Computed values

formula & system & method & result \\
\hline
Ca-doped wurtzite ZnO with Ca on 25% of cation sites & (0001) film, equibiaxial strain -3%, one SQS realization, cell contents Zn36Ca12O48 & r2SCAN+rVV10 & CN_eff(Zn) 4.0; average bond length of Zn 1.963 Å; CN_eff(Ca) 4.0; average bond length of Ca 2.202 Å; CN_eff(O) 3.7; average bond length of O 1.996 Å \\
w-Zn0.67Mg0.33O with Na at 4.17% of the metal sites and charge-balancing vacancies at 2.08% of the O sites & fully relaxed, single Zn30Mg16Na2O47 SQS & r2SCAN+rVV10 & CN_eff(Zn) 3.9; average bond length of Zn 1.965 Å; CN_eff(Mg) 4.0; average bond length of Mg 1.963 Å; CN_eff(Na) 3.4; average bond length of Na 2.190 Å \\
rock salt ZnO & stress-free & r2SCAN+rVV10 & CN_eff(Zn) 6.0; average bond length of Zn 2.127 Å; CN_eff(O) 6.0; average bond length of O 2.127 Å \\
wurtzite ZnO with Mg on 33.3% of the cation sites & (0001) film at +2% biaxial strain, one quasi-random Zn32Mg16O48 cell & r2SCAN+rVV10 & CN_eff(Zn) 4.0; average bond length of Zn 1.984 Å; CN_eff(Mg) 4.0; average bond length of Mg 1.976 Å; CN_eff(O) 4.0; average bond length of O 1.981 Å \\